DFT results

Crystal & Space group & Case & Theory & Remark & Result \\
\hline
bare RuO2(110) & - & ordered monolayer of the alcohol C8H18O (R-OH → RO* + H*, R = octyl, H* on a surface anion), 3.4 molecules per nm², 2 per cell & rev-vdW-DF2 & not checked against measurements; r2SCAN+rVV10's magnetism here may be an artefact; without spin, though the layer may be magnetic & reaction energy per molecule relative to the uncoated surface and gas-phase molecules (negative = favorable) -2.24 eV; grafting energy per unit area from the vapour onto the ungrafted surface (negative = favourable) -7.6 eV/nm² \\
hydroxylated α-cristobalite SiO$_{2}$(101) (single silanols, 4.9 OH/nm²) & - & band of the Al-O stretch of O bonded to Al and Hf (mixed with the Hf-O stretch of OH bonded to Hf; one mode per cell) at the reacting site after the step Hf-O-H* + AlMe3 → Hf-O-AlMe2* + CH4 (earlier: HfCl4 binds at O-H and loses Cl as HCl, then H2O replaces the grafted group's Cl with OH, releasing HCl (three times)), cell area 1.6 nm² & PBEsol & the product may have lower forms & average bond length for the stretching mode 1.810 Å \\
GaF$_{3}$ (01-12) with one GaF$_{3}$ unit added & - & reaction Ga(OCH3)3* → Ga(OCH3)3(g) at the added Ga atom (originally bonded to 6 F), 2.01 nm² surface cell & HSE06-D3(BJ)//r²SCAN+rVV10 & not checked against measurements & E$_{des}$(etch product) 4.03 eV \\
gaseous Cr(C10H21O)3O (C10H21O has SMILES CC(C)(C)C(C)([O-])C(C)(C)C) & - & from the C2/c polymorph, 4 formula units per primitive cell & rev-vdW-DF2 & - & permanent electric dipole moment (μ) 1.16 D; mean r(Cr–O) 1.727 Å \\
amorphous In-Ga-Zn oxide (In:Ga:Zn = 3:1:1) & - & In atom (bonded to 6 O; 3.36 Å from the defect) at an O vacancy holding two H (charge +2; as one H on metal and a hydroxyl; the missing O was bonded to 1 In and 2 Ga; nearest metals Ga at 1.9 Å, Ga at 2.2 Å, In at 2.8 Å, In at 3.4 Å and In at 3.5 Å) & r2SCAN & not checked against measurements; a learned potential made the glass; without the cell's charged background, about 0.2 eV higher per unit of positive charge; with the core hole its sign may differ & initial-state chemical shift of the In 1s binding energy from its mean in the defect-free film 0.14 eV; change in the atom's initial-state In 1s binding energy on introducing the defect 0.18 eV \\
monoclinic ZrO2 & P21/c & C on O's site next to Hf on Zr's site, charge +1, spin 1/2, on the O site with 3 Zr at a mean 2.09 Å, about C1 symmetry, nucleus: C with 1 O at 1.44 Å, 1 Zr at 2.15 Å and 1 Hf at 2.22 Å, part of the defect and with the most spin & r²SCAN on HSE06 geometries & in a test radical the isotropic part was over 25% off the all-electron value & isotropic ¹³C hyperfine coupling constant 151 MHz; ¹³C anisotropic hyperfine parameter b (A∥ = a + 2b) 64.3 MHz \\
clean Ru(0001) & - & C atom (bonded to O and 3 C; one of 4 alike) of intact adsorbed Hf(OtBu)4, θ = 0.63 nm⁻² & r²SCAN ΔSCF on r²SCAN+rVV10 geometries & not checked against measurements & core-level C 1s binding-energy shift (relative to C bonded to O and 3 C in gaseous Hf(OtBu)4, after adding the adsorbate-free surface's work function) -0.21 eV; initial-state part of the C 1s shift (relative to C bonded to O and 3 C in gaseous Hf(OtBu)4, after adding the adsorbate-free surface's work function) 1.71 eV; final-state (screening) part of the C 1s shift (relative to C bonded to O and 3 C in gaseous Hf(OtBu)4, after adding the adsorbate-free surface's work function) -1.92 eV \\
elementary step *CH$_{3}$CH(CH$_{3}$)OH → *CH$_{3}$C(CH$_{3}$)OH + *H on Ir(111) in the presence of 1.9 adsorbed MeCp per nm² & - & surface cell area 1.61 nm² & harmonic transition-state theory on optB88-vdW//rev-vdW-DF2 & the same calculation in rev-vdW-DF2 missed its lab check on clean surfaces' barriers; may be too fast, as any rise to the separated fragments isn't counted & log10 k$_{f}$(200 °C) in s⁻¹ 5.6; log10 k$_{f}$(300 °C) in s⁻¹ 6.8; log10 k$_{f}$(400 °C) in s⁻¹ 7.7 \\
zinc-blende GaP & F-43m & Tc on Ga's site, in its lowest form at each charge & DD-r²SCAN & not checked against measurements & principal value of the isotropic elastic dipole tensor, P, for q = +1 and E$_{F}$ = E$_{VBM}$ (positive = expansive) 0.1 eV \\
diamond cubic Si & Fd-3m, no. 227 & substitutional Cd, spin state with total moment 1 μB for defect charge -1 and 0 μB for defect charge -2 & HSE06 & - & offset ΔQ of the potential energy curve minima for charge states -1 and -2 1.48 amu^½ Å; largest atom displacement on changing charge state, -1/-2 0.08 Å \\
AlAs & F-43m, no. 216 & recoiling Al atom, 4-fold coordinated by As, 144 atoms in the cell, 0 K, knock-on direction ≈3° from [100] and 53° from an outward bond vector, As atom 4.3 Å ahead and 1.8 Å off that line & r²SCAN molecular dynamics & not checked against measurements; from the kinematics of one head-on collision with a free atom & threshold Xe ion energy for any lasting displacement damage 41.9 eV; electron beam energy threshold for any lasting displacement damage 237 keV \\
the reaction NHN* → NH* + N* on Rh(100) & - & - & rev-vdW-DF2 & not checked against measurements & reaction energy with each species adsorbed separately -0.95 eV \\
C on O's site near the interface of amorphous SiO2 on amorphous InGaZnO4 & - & 6.7 Å into the amorphous InGaZnO4 from interface 2 & TASK & one site in one model; one charge is only metastable; includes a wider rearrangement of the stack; an unsure charge correction; its depth differs with its charge; the same calculation in HSE06 missed its lab check & defect level (+6/+5) above E$_{V}$ of a-InGaZnO$_{4}$ 3.84 eV \\
amorphous HfO2 with 6.7 OH per nm² & - & band of the Hf-Cl stretch of Cl bonded to Hf (mixed with the antisymmetric Hf-O stretch of OH bonded to two Hf; the higher in wavenumber of 2 such; one mode per cell) at the reacting site after the step O-HfCl3* + H2O → O-HfCl2(OH)* + HCl (earlier: HfCl4 binds at O-H and loses Cl as HCl), 1.2 nm² cell & rev-vdW-DF2 & one small patch, and a learned potential made the glass; the product may have lower forms & average bond length for the stretching mode 2.373 Å \\
hydroxylated hexagonal La2O3(0001), with 10.0 OH per nm² & - & etch step HCl(g) → Cl (on 2 La) + H (on 1 OH) (HCl splitting its H-Cl bond, starting over La and O), 1.20 nm² surface cell & r²SCAN+rVV10 & not checked against measurements; no saddle was found; the surface has many forms, and lower ones may exist; the surface is metastable, as it has a lower form & kinetic barrier from the starting point of the reaction pathway 0.00 eV \\
non-crystalline In–Ga–Zn oxide with [In]:[Ga]:[Zn] = 1:4:1 & - & O atom (bonded to 3 Ga; 2.90 Å from the defect) at interstitial H (charge -1; as a hydroxyl; nearest metals Ga at 2.4 Å, Ga at 2.5 Å, Ga at 2.6 Å, Ga at 3.0 Å and In at 3.1 Å) & r2SCAN & not checked against measurements; a learned potential made the glass; metals trap two of the electrons, and in HSE06 such forms are almost never as stable as charge +1; without the cell's charged background, about 0.2 eV higher per unit of positive charge; with the core hole its sign may differ & initial-state chemical shift of the O 1s binding energy from its mean in the defect-free film 0.67 eV; change in the atom's initial-state O 1s binding energy on introducing the defect 0.03 eV \\